Calculated properties

Within TASK on r2SCAN geometries, 3C-SiC:Tl (F-43m, 1.56% of C sites, [Tl] = 7.6×10²⁰ cm⁻³) (neutral dopants arranged periodically, fixed undoped r2SCAN cell, without spin-orbit interaction) (remark: not checked against measurements) is found to have a calculated mean energy of the majority-spin Tl p level in the gap (above the valence band edge) of 1.55 eV, a calculated bottom of the majority-spin Tl p level in the gap (above the valence band edge) of 1.18 eV, a calculated top of the majority-spin Tl p level in the gap (above the valence band edge) of 1.86 eV, a filling of the majority-spin Tl p level in the gap of 100 % and a share on Tl of the majority-spin Tl p level in the gap of 31 %.
The recoil ejection of OH from the surface of chlorinated α-Al2O3(0001), with 5.1 terminal Cl and 5.1 bridging OH per nm² (individual trajectory after a 10.66 eV surface-normal kick toward the vacuum on OH as a whole, linked to the slab by 3 O–Al bonds, its O located 2.63 Å below the uppermost atom, 1.37 nm² cell at 0 K) was studied in r2SCAN molecular dynamics, where its greatest force pulling the OH back equals 6.51 eV/Å, its rise of the OH at the greatest force equals 1.45 Å, its angle of its flight from the normal (as the OH comes clear) equals 14 degrees, its kinetic energy of its lateral motion (as the OH comes clear) equals 0.05 eV, its kinetic energy of its rotation and vibration (as the OH comes clear) equals 0.15 eV and its kinetic energy of the slab (as the OH comes clear) equals 1.22 eV.
Within LAK on r2SCAN geometries, a Ga atom (bonded to 4 O; 2.80 Å from the defect) at interstitial H (charge -1; as a hydroxyl; nearest metals Zn at 2.5 Å, Ga at 2.5 Å, Zn at 2.6 Å, Ga at 2.8 Å and Ga at 3.0 Å) in amorphous oxide of Ga and Zn in the atomic ratio 5:1 (remark: such values missed their lab check; a learned potential made the glass; metals trap two of the electrons) is found to have a quadrupole coupling C_Q of ⁷¹Ga of -15.3 MHz.
Within LAK ΔSCF on r2SCAN geometries, an In atom (with a share of the trapped electrons; neighbours O at 2.06, 2.21, 2.22, 2.24 and 2.29 Å; nearest metal In at 3.03 Å; 2.75 Å from the defect) at interstitial H (charge -1; as a hydroxyl; nearest metals Zn at 2.5 Å, In at 2.6 Å, In at 2.8 Å, In at 2.9 Å and In at 3.3 Å) in a-In–Ga–Zn–O with cation ratio In:Ga:Zn = 10:1:1 (remark: not checked against measurements; a learned potential made the glass; it may ionize in a larger cell; metals trap two of the electrons, and in HSE06 such forms are almost never as stable as charge +1; without the cell's charged background, about 0.2 eV higher per unit of positive charge) is found to have a core-level In 3d binding-energy shift (relative to its element's mean in the defect-free film) of -0.44 eV.
Within LAK with a full core hole on r2SCAN geometries, an O atom (neighbours Ga at 1.81 Å (which has 4 O), Zn at 1.95 Å (4 O), In at 2.11 Å (5 O)) in a-In–Ga–Zn–O with cation ratio In:Ga:Zn = 1:3:2 (defect-free, melt-quenched sample 7, broadened by 1 eV, energy scale aligned to the experimental peak of ZnO) (remark: not checked against measurements; a learned potential made the glass) is found to have a peak cross-section of the O K-edge absorption (1st of 3 peaks) of 1.08 Mb, a peak cross-section of the O K-edge absorption (2nd of 3 peaks) of 0.68 Mb and a peak cross-section of the O K-edge absorption (3rd of 3 peaks) of 0.62 Mb.
V_O with 2 added H near the a-Al2O3/a-SiO2 interface (distance from interface 1 into the amorphous Al2O3: 5.2 Å) was studied in HSE06 (remark: one site in one model; a nearby site is lower; a lower state of another sort isn't counted; includes a wider rearrangement of the stack; a lower structure may be missing; the passivant doesn't stay bonded at the defect; an unsure charge correction; not checked against measurements), where its binding energy (positive if bound) relative to 2 free H atoms (Fermi level at the VBM of amorphous Al2O3) equals 10.62 eV.
Y–O bond cleavage by HF in the yttrium silicate cluster model Y(OH)2(H2O)-OSi(OH)3 in aqueous solution (3 additional explicit water molecules, 1 M etchant, pathway in which the metal first binds the incoming group) was studied in ωB97M-V/C-PCM//B3LYP-D4 (remark: this method missed its lab check; includes the metal's uptake of water; the metal may hold too few waters; forms with a further bridge, which can be much lower, were left out), where its Gibbs energy of the first transition state relative to the separated reactants (Y-F forms, 25 °C) equals -99.7 kJ/mol, its Gibbs energy of the intermediate relative to the separated reactants (with the bond whole and a new group other than water on the metal, 25 °C) equals -139.7 kJ/mol and its Gibbs energy of the second transition state relative to the separated reactants (Y-O breaks, 25 °C) equals -99.7 kJ/mol.
Within G0W0@ωB97X-D3(BJ)//ωB97X-D3(BJ), gaseous NbCl5(PMe3) (name: pentachloro(trimethylphosphine)niobium) (remark: not checked against measurements) is found to have a binding energy of occupied level 7 (counted from the highest, with levels of like energy grouped) of 13.2 eV, a binding energy of occupied level 8 (counted from the highest, with levels of like energy grouped) of 13.4 eV, a binding energy of occupied level 9 (counted from the highest, with levels of like energy grouped) of 13.7 eV, a binding energy of occupied level 10 (counted from the highest, with levels of like energy grouped) of 13.7 eV, a binding energy of occupied level 11 (counted from the highest, with levels of like energy grouped) of 14.5 eV and a binding energy of occupied level 12 (counted from the highest, with levels of like energy grouped) of 15.0 eV.
The complex formed by fluorine incorporated on the oxygen sublattice and titanium incorporated on the hafnium sublattice (F_{O}–Ti_{Hf}) in HZO (HfZrO4) (space group Pc) (polar orthorhombic phase, Hf and Zr in alternate (001) planes, charge -1, spin 1, on the O site with 2 Hf and 1 Zr at a mean 2.11 Å, about C1 symmetry) was studied in r2SCAN on HSE06 geometries, where its net spin on all the F atoms equals 0.03 electrons, its net spin on all the Hf atoms equals 0.04 electrons, its net spin on all the O atoms equals 0.23 electrons, its net spin on all the Ti atoms equals 1.56 electrons and its net spin on all the Zr atoms equals 0.14 electrons.
The band of the symmetric Si-C stretch of CH3 bonded to Si (mixed with the symmetric Si-O stretch of O bonded to two Si; 4 modes per cell) on SiO2(101) (α-cristobalite) terminated by 2.4 OH and 2.4 trimethylsilyloxy groups per nm² (cell area 1.6 nm²) was studied in rev-vdW-DF2 (remark: one of several forms of this termination), where its mean length of the stretching bonds equals 1.871 Å.
The complex formed by carbon incorporated on the nitrogen sublattice and magnesium incorporated on the boron sublattice (C_{N}–Mg_{B}) in c-boron nitride (ground-state configuration in each charge state) was studied in r2SCAN (remark: not checked against measurements), where its relaxation volume (charge -1, Fermi level at the valence band top) equals 11.8 Å³, its relaxation volume (charge -1, Fermi level at the conduction band bottom) equals 11.3 Å³, its slope of the formation energy with tensile biaxial strain in the (001) plane (charge -1, Fermi level at the valence band top) equals -455 meV/%, its slope of the formation energy with tensile strain under uniaxial stress along [110] (charge -1, Fermi level at the valence band top, minimum over orientations) equals -254 meV/% and its slope of the formation energy with tensile strain under uniaxial stress along [110] (charge -1, Fermi level at the valence band top, maximum over orientations) equals -204 meV/%.
Within HSE06 ΔSCF on r2SCAN geometries, a Ga atom (neighbours O at 1.80, 1.83 and 1.85 Å; H at 1.70 Å; nearest metal Ga at 3.03 Å; 1.7 Å from the defect) at an O vacancy holding one H (charge +1; as H on metal; the missing O was bonded to 1 In and 3 Ga; nearest metals Ga at 1.9 Å, Ga at 1.9 Å, Ga at 2.4 Å, In at 2.7 Å and Ga at 3.2 Å) in amorphous oxide of In and Ga in the atomic ratio 1:2 (remark: not checked against measurements; a learned potential made the glass; without the cell's charged background, about 0.2 eV higher per unit of positive charge) is found to have a core-level Ga 2p binding-energy shift (relative to its element's mean in the defect-free film) of -0.01 eV.